| crystal | space group | case | method | remark | result |
|---|---|---|---|---|---|
| Lu2Zn2AsSbO2 | P4mm | - | GGA-PBEsol | - | lowest optical phonon at the zone centre (negative if imaginary) 44.69 cm⁻¹; mean lattice thermal conductivity at 300 K 2.603 W/(m K); lattice thermal conductivity across the c axis at 300 K 3.252 W/(m K); mean lattice thermal conductivity at 300 K with a single isotope of each element 2.611 W/(m K) |
| Sc2TiS4 | Cmmm | - | r²SCAN | doubtful: a missing or small moment may come from starting with too little spin, or none | electron-phonon coupling constant λ 0.464; electrons' mean free path at 300 K 3.264 nm |
| ZnRhF6 | R-3 | +2.4% biaxial strain in the (0001) plane, other dimensions held | HISS | - | theoretical band gap 3.5 eV |
| PtIrSi | F-43m | - | LDA | - | elastic constant C44 69.20 GPa; Poisson's ratio (Hill average) 0.335; longitudinal speed of sound in a polycrystal 5.083 km/s; transverse speed of sound in a polycrystal 2.533 km/s; elastic Debye temperature 345.5 K |